Computed values

When N at the Σ27 (115)[1-10] symmetric tilt grain boundary in fcc Cu (one solute atom per 1.00 nm²) is calculated with DFT-PBEsol (remark: only its sign in r2SCAN was checked against measurements), the Rice-Wang change in the work of separation per solute atom (negative if embrittling) (solute at its most stable site on either fracture surface) is -1.01 eV.

When the aqueous oxidation of the Si-Ge bond of Si(GeH3)2(OH)-GeH3 (a cluster model of SiGe) by peracetic acid (3 further explicit waters, etchant at 1 mol/L, an alternative to the lowest path found, one-step oxidation) is calculated with PBE0-D3(BJ)/SMD//B3LYP-D4 (remark: this method missed its lab check; ωB97M-V's barriers for Ge and SiGe are far above those from measured etch rates), the Gibbs energy barrier at 25 °C (largest rise from the reactants or any minimum reached first) is 88.8 kJ/mol.

We ran r2SCAN-D4//PBE0-D3(BJ) on the gas-phase reaction Si(OMe)4 + H2S → Si(OMe)3(SH) + MeOH (remark: not checked against measurements; the barrier from the reactants' complex may be much higher) and found that its activation enthalpy at 298 K (one step, from separated reactants) is 114.0 kJ/mol.

When CH3C(C)C(CH)O adsorbed on Ru(0001) is calculated with optB88-vdW//rev-vdW-DF2 (remark: the same calculation in rev-vdW-DF2 missed its lab check), the formation energy (against CH4(g), H2O(g) and H2(g)) is 4.56 eV.

We ran DFT-r2SCAN on interstitial Br (Br_i) diffusion in copper dialuminide (I4/mcm) (at the highest saddle for diffusion along [001], Br next to 5 Al, host Al displaced off the lattice sites) and found that its Bader charge of Br is -1.16 e and its Bader volume of Br is 22.2 Å³.

When the ligand transfer O* + Htfac → O-H* + tfac* (tfac = trifluoroacetylacetonate), which hands tfac to a top In atom (originally bonded to 5 O) on bare bixbyite In2O3(111) (1.78 nm² cell) is calculated with HSE06-D3(BJ)//r2SCAN+rVV10 (remark: not checked against measurements), the adsorption energy before reaction (negative if bound) is -1.20 eV, the reaction energy (from the separated reactants to the product) is -1.49 eV and the reaction energy (from the separated reactants to the product, in the surface's lowest form found) is -2.04 eV.

We ran RPBE//r2SCAN+rVV10 on the etch step (*Si)3Si• + CHF3(g) → (*Si)3SiF + CHF2(g) (the dangling bond taking F from CHF3) on H/Si(111) at a coverage of one H on every top-layer Si atom (1.15 nm² cell) (remark: r2SCAN+rVV10 missed its lab check on barriers; semilocal DFT tends to lower or remove radicals' barriers) and found that its activation barrier (from the adsorbed state) is 1.03 eV, its transition-state energy (relative to the separated reactants) is 1.13 eV, its reverse barrier (from the adsorbed products) is 1.30 eV and its overall barrier (largest rise from any state to a later one, desorption included) is 1.13 eV.

When Al_La in hexagonal lanthanum(III) oxide (P-3m1) (net spin 1 μB at charge +1 and 0 μB at charge 0) is calculated with DFT-r2SCAN (remark: such barriers missed their lab check, and real ones can be far lower), the classical capture barrier from the configuration-coordinate curves (electron capture at charge +1) is 2.41 eV.